Simulation summary

- monoclinic HfO2(-111), initially bare, with 3.1 HF per nm² added, recoil ejection of HfF from the surface, entire HfF fragment knocked perpendicularly away from the surface, initially held by 5 Hf–O bonds with its Hf atom 2.23 Å lower than the highest atom, lateral cell area 1.31 nm², 0 K: PBEsol on r2SCAN geometries (remark: not checked against measurements) rigid separation energy of neutral HfF from the surface (no atoms relaxed) 19.76 eV